According to rev-vdW-DF2, CdI2-type GeS2 has a relative total energy (P3121 phase taken as zero) of 7.03 meV/atom.